Calculated properties

Task: estimate the PBE0@PBE result for Na2Te (Fm-3m).
Answer: theoretical lowest direct bandgap 3.494 eV